First-principles data

When the band of the umbrella of CH3 bonded to C (6 modes per cell) at the reacting site after the step O-H* + Hf(OiPr)4 → O-Hf(OiPr)3* + iPrOH on SiO₂(101) (α-cristobalite, 4.9 single silanols/nm²) (1.6 nm² supercell) is calculated with rev-vdW-DF2 (remark: such values missed their lab check in r2SCAN+rVV10; the product may have lower forms), the harmonic freq. (intensity-weighted avg.) is 1351 cm^-1.